reaction Si2Cl6* → 2 SiCl3* on Ni-terminated δ-Ni2Si(100) (axes b < a < c) precovered with 1.9 CH2CHCH2 per nm², 1.05 nm² surface supercell; RPBE//rev-vdW-DF2 (remark: the barrier may be too high, as the path starts above the reactants' lowest state; the layer rearranges into a higher form than its reference, and a lower one may exist); saddle-point energy with respect to the gaseous reactant 2.85 eV
gas-phase conversion of Ti(CH3)Cl3 to Ti(SiHCl2)Cl3 via silylation by SiH2Cl2 with release of CH4; ωB97M-V//ωB97X-D3(BJ) (remark: not checked against measurements); ΔH_rxn at 298 K 0.0 kJ/mol; reaction Gibbs energy Δ_rG at 100 °C and 1 bar 9.1 kJ/mol; reaction Gibbs energy Δ_rG at 200 °C and 1 bar 13.3 kJ/mol; reaction Gibbs energy Δ_rG at 300 °C and 1 bar 17.9 kJ/mol; reaction Gibbs energy Δ_rG at 400 °C and 1 bar 22.7 kJ/mol
hydroxylated monoclinic HfO2(-111), with 2.3 terminal OH and 2.3 bridging OH per nm², surface Hf atom (bonded to 6 O, and to F of the adsorbate; 1.8 Å below the adsorbate-free surface's top heavy atom; one of 2 alike) beside intact adsorbed TiF4, coverage 0.76 per nm²; r2SCAN ΔSCF on r2SCAN+rVV10 geometries (remark: its lab check passed, but had no case like this; less sure for a transition metal in a compound); Hf 4f7/2 binding energy shift relative to the substrate peak 0.20 eV; initial-state contribution to the Hf 4f7/2 core-level shift relative to the substrate peak 0.08 eV; final-state relaxation term in BE(Hf 4f7/2) − BE(substrate Hf 4f7/2) 0.12 eV
CuAu-I ordered In0.5Ga0.5As, sulfur-zinc pair (S_{As}–Zn_{Ga}), atomically ordered alloy, global-minimum geometry for each charge state q; DD-r2SCAN (remark: not checked against measurements); minimum principal component of the elastic dipole tensor for q = 0 (positive = expansive) -2.4 eV; intermediate principal elastic dipole component, charge 0 (sign convention: positive = expansive) -2.1 eV; largest eigenvalue of the defect force-dipole tensor at charge 0 (positive when the defect expands the lattice) -1.2 eV